Calculated properties

| Formula | Case | Functional | Remark | Core-level Co 2p3/2 binding-energy shift (relative to the substrate's own line) [eV] | Initial-state part of the Co 2p3/2 shift (relative to the substrate's own line) [eV] | Final-state (screening) part of the Co 2p3/2 shift (relative to the substrate's own line) [eV] |
|---|---|---|---|---|---|---|
| uncovered (0001) face of cobalt | surface Co atom (bonded to H and 9 Co; level with the adsorbate-free surface's top heavy atom; one of 2 alike) beside the adsorbed product of the step BH3 → BH2* + H*, coverage 1.19 × 10¹⁴ cm⁻² | r2SCAN ΔSCF on r2SCAN+rVV10 geometries | its lab check passed, but had no case like this; the product may have lower forms; about the mean of a spin-split line | -0.04 | -0.07 | 0.03 |